We ran HSE06 hybrid DFT on an oxygen divacancy (VO–VO) in HfO₂ (Pca2₁, no. 29) (charge +1, spin 1/2, on the O site with 3 Hf at a mean 2.10 Å and the O site with 4 Hf at a mean 2.18 Å, about C1 symmetry, nucleus: Hf with 5 O at 2.03 to 2.22 Å, 3.85 Å from the atom with the most spin) (remark: hardly checked against measurements for such a metal; the electron may be partly the host's own; the orbital term is left out, and may be large; the isotropic part lacks core polarization) and found that its ¹⁷⁷Hf A-tensor eigenvalue of smallest magnitude is 19.7 MHz, its intermediate-magnitude principal value of the ¹⁷⁷Hf hyperfine tensor is 20.7 MHz and its ¹⁷⁷Hf A-tensor eigenvalue of largest magnitude is 43.5 MHz.